Calculated properties

optB88-vdW//rev-vdW-DF2 predicts that the reaction Co(tmeda)Cl2(g) + 3 SiH3N(CH3)2(g) → CoSi2(s) + tmeda(g) + 3 CH3NCH2(g) + SiCl2(g) + 6 H2(g) (tmeda: tetramethylethylenediamine) (remark: this method missed its lab check, putting depositions too far uphill) has an electronic energy of reaction of 3.58 eV, a Δ$_{r}$G at 200 °C, p$_{i}$ = 1 bar for every gas of -1.44 eV, a Δ$_{r}$G at 300 °C, p$_{i}$ = 1 bar for every gas of -2.30 eV and a Δ$_{r}$G at 400 °C, p$_{i}$ = 1 bar for every gas of -3.18 eV.
r2SCAN+rVV10//rev-vdW-DF2 gives the reaction MoCp(CO)2(NO)(g) → Mo(s) + 1/2 C2H4(g) + C2H2(g) + HCN(g) + 3 CO(g) (remark: this method missed its lab check, putting depositions too far uphill) an electronic energy of reaction of 5.58 eV, a Δ$_{r}$G at 200 °C, p$_{i}$ = 1 bar for every gas of 1.87 eV, a Δ$_{r}$G at 300 °C, p$_{i}$ = 1 bar for every gas of 1.17 eV and a Δ$_{r}$G at 400 °C, p$_{i}$ = 1 bar for every gas of 0.47 eV.
rev-vdW-DF2 predicts that the reaction RhH(PF3)4(g) + Al(C2H5)3(g) → RhAl(s) + 4 PF3(g) + 3 C2H4(g) + 2 H2(g) (remark: this method missed its lab check, putting depositions too far uphill) has an electronic energy of reaction of 2.41 eV, a Δ$_{r}$G at 200 °C, p$_{i}$ = 1 bar for every gas of -2.92 eV, a Δ$_{r}$G at 300 °C, p$_{i}$ = 1 bar for every gas of -3.88 eV and a Δ$_{r}$G at 400 °C, p$_{i}$ = 1 bar for every gas of -4.83 eV.
optB88-vdW//rev-vdW-DF2 predicts that rhodium deposition via Rh(CH$_{2}$CHCH$_{2}$)$_{3}$(g) + 18 H$_{2}$O(g) → Rh(s) + 9 CO$_{2}$(g) + 51/2 H$_{2}$(g) (remark: this method missed its lab check, putting depositions too far uphill) has an electronic energy of reaction of 6.48 eV, a Δ$_{r}$G at 200 °C, p$_{i}$ = 1 bar for every gas of -5.84 eV, a Δ$_{r}$G at 300 °C, p$_{i}$ = 1 bar for every gas of -7.48 eV and a Δ$_{r}$G at 400 °C, p$_{i}$ = 1 bar for every gas of -9.19 eV.